{"formula": "bilayer ZnAs2O4", "xc": "r2SCAN+rVV10", "remark": "this method failed a lab check: normal stiffness", "normal stiffness [GPa/nm]": 85.1}
{"formula": "bilayer NbNiTe5", "xc": "r2SCAN+rVV10", "normal stiffness [GPa/nm]": 59.3, "shear stiffness [GPa/nm]": 11.1, "gap between the layers' outermost nuclei [Å]": 2.25}
{"formula": "bilayer CdCl2", "xc": "r2SCAN+rVV10", "remark": "this method failed a lab check: normal stiffness", "normal stiffness [GPa/nm]": 40.8}
{"formula": "bilayer VOF3", "xc": "r2SCAN+rVV10", "remark": "this method failed a lab check: normal stiffness", "normal stiffness [GPa/nm]": 57.2}
{"formula": "bilayer Hf5P2Te4", "xc": "r2SCAN+rVV10", "normal stiffness [GPa/nm]": 43.4, "shear stiffness [GPa/nm]": 14.2, "gap between the layers' outermost nuclei [Å]": 3.38}
{"formula": "bilayer PbO", "xc": "r2SCAN+rVV10", "remark": "this method failed a lab check: normal stiffness", "normal stiffness [GPa/nm]": 44.7}
{"formula": "bilayer GeBi2Te4", "xc": "r2SCAN+rVV10", "normal stiffness [GPa/nm]": 31.3, "shear stiffness [GPa/nm]": 13.9, "gap between the layers' outermost nuclei [Å]": 3.01}
{"formula": "bilayer ThNBr", "xc": "r2SCAN+rVV10", "remark": "this method failed a lab check: normal stiffness", "normal stiffness [GPa/nm]": 41.2}
{"formula": "bilayer Ni2AsTe2", "xc": "r2SCAN+rVV10", "normal stiffness [GPa/nm]": 40.6, "shear stiffness [GPa/nm]": 11.1, "gap between the layers' outermost nuclei [Å]": 3.37}
{"formula": "bilayer NiBr2", "xc": "r2SCAN+rVV10", "remark": "this method failed a lab check: normal stiffness", "normal stiffness [GPa/nm]": 47.0}
{"formula": "bilayer SbI3", "xc": "r2SCAN+rVV10", "remark": "this method failed a lab check: normal stiffness", "normal stiffness [GPa/nm]": 33.2}
{"formula": "bilayer HfSeS", "xc": "r2SCAN+rVV10", "normal stiffness [GPa/nm]": 58.1, "shear stiffness [GPa/nm]": 16.3, "gap between the layers' outermost nuclei [Å]": 3.08}
{"formula": "bilayer SbS2", "xc": "r2SCAN+rVV10", "normal stiffness [GPa/nm]": 53.5, "shear stiffness [GPa/nm]": 12.3, "gap between the layers' outermost nuclei [Å]": 2.12}
{"formula": "bilayer Bi2Te2S", "xc": "r2SCAN+rVV10", "normal stiffness [GPa/nm]": 34.7, "shear stiffness [GPa/nm]": 14.2, "gap between the layers' outermost nuclei [Å]": 3.16}
{"formula": "bilayer Mg3Si4O10(OH)2", "xc": "r2SCAN+rVV10", "remark": "this method failed a lab check: normal stiffness", "normal stiffness [GPa/nm]": 76.6}
{"formula": "bilayer OsOCl2", "xc": "r2SCAN+rVV10", "remark": "this method failed a lab check: normal stiffness", "normal stiffness [GPa/nm]": 52.9}
{"formula": "bilayer FeCl3", "xc": "r2SCAN+rVV10", "remark": "this method failed a lab check: normal stiffness", "normal stiffness [GPa/nm]": 46.7}
{"formula": "bilayer SnSe2", "xc": "r2SCAN+rVV10", "normal stiffness [GPa/nm]": 42.5, "shear stiffness [GPa/nm]": 15.9, "gap between the layers' outermost nuclei [Å]": 3.09}